dissociation of aqueous [MoO(O2)2(H2O)2] into [MoO(O2)2(OH)]⁻, H⁺ and H2O, ligand, in any protonation state: peroxide | LC-ωPBE-D3(BJ)/SMD//B3LYP-D4 with no outer waters and a literature proton hydration energy (remark: the same calculation in ωB97M-V/SMD missed its lab check; the method's mean absolute error on like measurements is 4.1 log units) | pKa value at 25 °C -2.6
amorphous Ga-Zn oxide (Ga:Zn = 1:5), Zn atom (bonded to 4 O at 1.91 to 1.97 Å), defect-free, quenched sample 1 | HSE06 on r2SCAN geometries (remark: such values missed their lab check; a learned potential made the glass) | ⁶⁷Zn quadrupolar coupling constant C_Q -19.7 MHz